When BaLu2O4 (Pnma, No. 62) is calculated with r²SCAN0, the formation enthalpy is -3.61 eV per atom. We ran r²SCAN+rVV10 on YTa3O9 (P2_1/m, No. 11) and found that its formation enthalpy is -3.36 eV per atom. When ZrSn2Se4 (Pbam, No. 55) is calculated with r²SCAN+rVV10, the formation enthalpy is -0.91 eV per atom. We ran r2SCAN on ZrRhIn5 (P4/mmm) and found that its formation enthalpy is -0.39 eV per atom. We ran r2SCAN on NiTeO4 (P2_1/c, No. 14) and found that its formation enthalpy is -1.12 eV per atom. When NaSnN (P6_3mc, No. 186) is calculated with HSE06+D3, the formation enthalpy is -0.19 eV per atom. We ran r²SCAN+rVV10 on Cu2Al2Se3S (C2, No. 5) and found that its formation enthalpy is -0.79 eV per atom. When MnFeGa (P4/nmm) is calculated with r2SCAN, the formation enthalpy is -0.12 eV per atom. We ran r2SCAN on Sc3SnN (Pm-3m, No. 221) and found that its formation enthalpy is -1.29 eV per atom. We ran r²SCAN+rVV10 on AgTe5 (P-1, No. 2) and found that its formation enthalpy is 0.03 eV per atom. We ran r2SCAN on MnPd4Au3 (I4/mmm, No. 139) and found that its formation enthalpy is -0.26 eV per atom. We ran r²SCAN+D4 on Sb4SiTe7 (P-3m1) and found that its formation enthalpy is -0.06 eV per atom.